DFT results

With SevenNet-0 (machine-learned potential), we obtain for Ir3Cu in P4/mmm, no. 123 a compression modulus of 284 GPa.
Calculations on HfPtAg in I4mm with MACE-MPA-0 (machine-learned potential) yield a wavenumber of the lowest-lying optical phonon at the Brillouin zone centre (negative if imaginary) of 107.4 1/cm.